First-principles data

## TiSi3C4 (P3m1)
r2SCAN with the gap of HSE06, with independent particles results
k_film(532 nm): 0.25
Re(ñ) of the film at 532 nm: 3.46

## zinc-blende LuN
r2SCAN with the gap of HSE06, with independent particles results
k_film(532 nm): 0.00
Re(ñ) of the film at 532 nm: 2.52

## TlBiHfTiO6 (R3m)
r2SCAN with the gap of HSE06, with independent particles results
k_film(532 nm): 0.00
Re(ñ) of the film at 532 nm: 2.48

## ZrTiNb2O6N2 (P-1)
r2SCAN with the gap of HSE06, with independent particles results
k_film(532 nm): 0.00
Re(ñ) of the film at 532 nm: 2.57